Formula & Space group & Theory & Result \\
\hline
SbAsO4 & P21/m & r²SCAN+D4 & exfoliation energy 27.2 meV/Å²; exfoliation energy without the dispersion term 14.4 meV/Å² \\
TaSe3 & P21/m & r²SCAN+D4 & exfoliation energy 19.0 meV/Å²; exfoliation energy without the dispersion term 5.8 meV/Å² \\
GaAlSe$_3$ & Cmc2$_1$ & r²SCAN+rVV10 & exfoliation energy 17.2 meV/Å² \\
PtBr2F2 & P21/c & rev-vdW-DF2 & exfoliation energy 21.7 meV/Å² \\
ScTe$_3$ & P2$_1$/m & r²SCAN+D4 & exfoliation energy 17.2 meV/Å² \\
SnNbO$_3$F & P2$_1$/c & r²SCAN+rVV10 & exfoliation energy 30.7 meV/Å²; exfoliation energy without the dispersion term 14.6 meV/Å² \\
NiGa$_2$Se$_4$ & P$\bar{3}$m1 & r²SCAN+rVV10 & exfoliation energy 16.5 meV/Å² \\
Sn$_2$O$_3$ & R$\bar{3}$ & optB86b-vdW & exfoliation energy 15.3 meV/Å² \\
Ti$_5$S$_6$ & P$\bar{3}$m1 & r²SCAN+rVV10 & exfoliation energy 27.3 meV/Å²; exfoliation energy without the dispersion term 6.6 meV/Å² \\
CuSO4 & P-1 & r²SCAN+U+rVV10 & exfoliation energy 17.3 meV/Å² \\
V$_2$TeO$_8$ & P$\bar{3}$ & r²SCAN+U+rVV10 & exfoliation energy 19.9 meV/Å²; exfoliation energy without the dispersion term 8.2 meV/Å² \\
Co$_{16}$MoO$_6$(TeO$_4$)(TeO$_6$)$_3$(TeO$_3$)$_3$ & P1 & r²SCAN+U+rVV10 & exfoliation energy 23.7 meV/Å² \\
romarchite (SnO) & - & r²SCAN+rVV10 & exfoliation energy 30.5 meV/Å² \\
Ba$_3$SbTe & P3m1 & r²SCAN+rVV10 & exfoliation energy 30.7 meV/Å²; exfoliation energy without the dispersion term 24.6 meV/Å² \\
PdV$_2$F$_{12}$ & P$\bar{1}$ & r²SCAN+U+rVV10 & exfoliation energy 15.8 meV/Å² \\
La7O8Te2 & I4/mmm & r²SCAN+D4 & exfoliation energy 46.8 meV/Å²; exfoliation energy without the dispersion term 41.5 meV/Å² \\
BiAs3O6 & P-1 & r²SCAN+rVV10 & exfoliation energy 25.5 meV/Å² \\
CuSi$_2$O$_5$ & P2/m & r²SCAN+U+rVV10 & exfoliation energy 30.6 meV/Å²; exfoliation energy without the dispersion term 14.3 meV/Å² \\
HfSnCl2F4 & Cm & optB86b-vdW & exfoliation energy 37.9 meV/Å² \\
Fe9Si12B3O40NH8 & P1 & r²SCAN+U+rVV10 & exfoliation energy 6.5 meV/Å² \\
Tl$_2$Ge$_2$S$_3$ & R$\bar{3}$m & vdW-DF3-opt2 & exfoliation energy 19.1 meV/Å² \\
HfPo$_2$ & P6$_3$mc & r²SCAN+D4 & exfoliation energy 14.7 meV/Å² \\
VF4 & P21/c & r²SCAN+U+rVV10 & exfoliation energy 16.1 meV/Å² \\
PtSbTe$_4$ & P2/m & r²SCAN+rVV10 & exfoliation energy 23.5 meV/Å²; exfoliation energy without the dispersion term 6.3 meV/Å² \\